With HSE06 hybrid DFT, we obtain for Al35NbN36 (P3m1) a calculated band gap with spin-orbit coupling of 2.24 eV.
With r2SCAN meta-GGA, we obtain for the HfTiWGa4(1 0 1) surface (#119) a surface energy of 1.57 J/m².
Calculations on K5In4I9 (I4/mmm) with r2SCAN+rVV10 yield a volume of 41.9 Å³ per atom.
With r2SCAN meta-GGA, we obtain for CsMo2O6 (#65) a density of 5.16 g/cm³, an energy above competing phases of 34 meV/atom, a cohesive energy of 5.39 eV/atom and a states at Fermi level of 0.15 per eV per atom.
Calculations on AuMo2CO2 (#187) with r2SCAN meta-GGA yield a net magnetic moment of 0.00 μB per atom.
With r2SCAN meta-GGA, we obtain for SmInO3 (Pnma) a shear modulus of 65 GPa and a Young's modulus of 173 GPa.
With r2SCAN meta-GGA, we obtain for TcSn16Ge8Si7 (P-4) a largest atomic moment of 1.13 μB and a magnetisation of 0.00 T.
With r2SCAN meta-GGA, we obtain for an isolated Cu impurity in Na7Li (#123) a heat of solution of Cu of 0.90 eV, a heat of solution of Cu at saturation of 0.97 eV, a change of volume by one atom of Cu of -41.7 Å³ and an excess of the heat at saturation over that from the element of 0.07 eV.
Calculations on Li4Mg5Ta2O12 (#22) with r2SCAN meta-GGA yield a volume of 9.6 Å³ per atom.
With r2SCAN meta-GGA, we obtain for RbSc4As2Te3 (#187) a formation energy of -1.49 eV per atom.
With r2SCANh, we obtain for SrGeP2 (#92) a calculated least direct gap of 1.76 eV, a calculated band gap with spin-orbit coupling of 1.71 eV, a density of 3.84 g/cm³ and an energy above competing phases of 32 meV/atom.
Calculations on the LiCu3MgSi2S7(0 1 0) surface (#9) with r2SCAN meta-GGA yield a surface energy of 0.43 J/m².
With the study of a defect (r2SCAN+rVV10, against HSE06's band edges, with one trapped carrier's self-interaction removed), we obtain for a germanium substitutional on arsenic (Ge(As)) in SbAs2I9 (#1) a defect's formation energy in mid-gap, under the growth that favours it of -0.12 eV.
With r2SCAN, against HSE06's band edges, we obtain for a phosphorus substitutional on sulfur (P(S)) in Li2Ba3Cu2MgGe2SiS12 (#1) a defect's donor level, below the conduction-band bottom of 2.84 eV, a defect's acceptor level, above the valence-band top of 1.18 eV, a defect's deepest level, from the nearer band edge of 1.18 eV and a defect's classical barrier to capture of 2.30 eV.
Calculations on Mo3GaSi5 (Pnma) with r2SCAN meta-GGA yield a volume of 14.3 Å³ per atom.
With r2SCAN meta-GGA, we obtain for UPt6Ga (#65) a calculated band gap of 0.00 eV.